Calculated properties

Calculations on the neutral V(Cu) defect in tetragonal SrCaCu2O4 (space group P4/mmm) (32 atoms per supercell) with PBE (remark: doubtful) yield a density of states within about 0.4 eV of the Fermi level of 0.244 states/eV per atom.